Computed values

Calculations on Br1 Cd1 I5 K1 Sb1 (P1, #1) with PET-MAD-S 1.6+D3(BJ) (machine-learned potential) yield a volume per atom of 40.7 Å^3/atom.
Calculations on Al1 As3 Ga1 In1 (P3m1, #156) with r2SCAN yield a volume per atom of 24.6 Å^3/atom.
Calculations on C1 Co2 La1 Ni1 (P4/mmm, #123) with PET-OMat-S (machine-learned potential) yield a volume per atom of 13.0 Å^3/atom.
With SevenNet-l3i5 (machine-learned potential), we obtain for F2 Mn2 O1 Se2 Sr2 (I4/mmm, #139) a volume per atom of 19.0 Å^3/atom.
Calculations on In5 N1 P4 (R3m, #160) (+3% axial strain in the [0001] direction) with GFN1-xTB (tight binding) yield a volume per atom of 25.1 Å^3/atom.
Calculations on Ge3 Si1 (I-42d, #122) with r2SCAN yield a volume per atom of 22.0 Å^3/atom.
With mBEEF, we obtain for K2 O6 Te1 Ti1 (Fm-3m, #225) a volume per atom of 12.1 Å^3/atom.
With r2SCAN+D3(BJ)-ATM, we obtain for Sr2SnO4 (Cmce) a volume per atom of 14.8 Å^3/atom.